Computed values

Compound, Case, Functional, Remark, Lower limit of log10 of the uptake rate on W(110) over that on fluorinated Si3N4 (150 °C), Lower limit of log10 of the uptake rate on W(110) over that on fluorinated Si3N4 (250 °C), Lower limit of log10 of the uptake rate on W(110) over that on fluorinated Si3N4 (350 °C), Upper limit of log10 of the uptake rate on W(110) over that on fluorinated Si3N4 (150 °C), Upper limit of log10 of the uptake rate on W(110) over that on fluorinated Si3N4 (250 °C), Upper limit of log10 of the uptake rate on W(110) over that on fluorinated Si3N4 (350 °C)
bare W(110) versus amorphous Si3N4 with 4.3 F and 4.3 NH per nm², "initial uptake of tetrakis(dimethylamido)hafnium after the inhibitor aniline (100 Pa; a layer with a one-molecule gap in each cell wherever it stays), precursor at 10 Pa", transition-state theory on rev-vdW-DF2//r2SCAN+rVV10 (no better than guessing on published processes), "this method missed its lab check on sticking probabilities; first steps on ideal surfaces, not a film's selectivity; one patch of a glass that a learned potential made; the limits are for a further step that takes 1 s or no time; the slab has a lower form; this approach missed its lab check on selectivity; uptake on W(110) may be too high", 1.5, 3.0, 4.0, 3.1, 4.4, 5.3